bare Rh(111), surface Rh atom (bonded to 9 Rh, and to C of the adsorbate; 0.1 Å above the adsorbate-free surface's top heavy atom) beside reacted RuCp2 (split into C5H5Ru (on Rh) and C5H5 (on Rh)), coverage 1.01 per nm² by PBEsol ΔSCF on r2SCAN+rVV10 geometries (remark: its lab check passed, but had no case like this; other products may be lower) -> binding energy of the Rh 3d5/2 photoemission line (zero at the Fermi level, calibrated using one measured line) 307.03 eV, rhodium 3d5/2 core-electron binding energy shift (ΔCEBE) from the same level in the substrate -0.19 eV